* R-3m KBiS2(10-11) on P-3m1 CaZn2P2(10-11): r²SCAN+rVV10 with HSE06 band edges valence band step from CaZn2P2 to KBiS2 -1.27 eV, conduction band step from CaZn2P2 to KBiS2 -1.07 eV
* P-3m1 SrMg2Sb2(0001) on P63/mmc WS2(0001): r²SCAN+rVV10 with HSE06 band edges valence band step from WS2 to SrMg2Sb2 1.22 eV, conduction band step from WS2 to SrMg2Sb2 1.01 eV